First-principles data

Within r²SCAN, diffusion of In in bulk bcc Mo (remark: this method missed its lab check) is found to have a migration barrier of the pair of substitutional In and a vacancy on Mo sites of 1.62 eV.